Simulation summary

orthorhombic CaAu₂GeSe₄ (I222) by r²SCAN+rVV10 => Au quadrupolar coupling constant CQ (absolute value) 565 MHz, highest pure quadrupole resonance frequency of gold 283 MHz, Ge quadrupolar asymmetry parameter ηQ 0.84
orthorhombic Ca₅Ga₆O₁₄ (Cmc2₁), Ga-site Mn, site 8b at 0.14 0.15 0.74, in the growth that favours it most by r²SCAN with HSE06 band edges => defect formation energy at mid-gap 1.05 eV
Ti3Ni4Bi2Sb2 (I-42m) by HSE06 + SOC => thermoelectric power of the undoped crystal at 300 K 71 μV K⁻¹
orthorhombic BaSbO₂Cl (Cmcm), Sb-site Sn, in the growth that favours it most by r²SCAN with HSE06 band edges => defect formation energy at mid-gap 0.51 eV
monoclinic Sc₂Ti₂O₇ (C2/m) by GW (G₀W₀@r²SCAN) => calculated VBM–CBM gap 5.8 eV
Bi2Te3 on PbI2 by HSE06 with a spin-orbit shift => calculated band gap of PbI₂ 2.450 eV, calculated band gap of Bi₂Te₃ 0.439 eV
hexagonal ReIr (P-6m2), 193Ir Mössbauer spectroscopy by r2SCAN => Ir quadrupole splitting -2.14 mm/s, Vzz(Ir) -13.9 ×10²¹ V/m², Ir quadrupolar asymmetry parameter ηQ 0.00
amorphous Sb20As13Se67 by r²SCAN+D3 (remark: a learned potential made the glass; the network and its density may be an artifact of the potential) => energy of formation per atom -0.093 eV/atom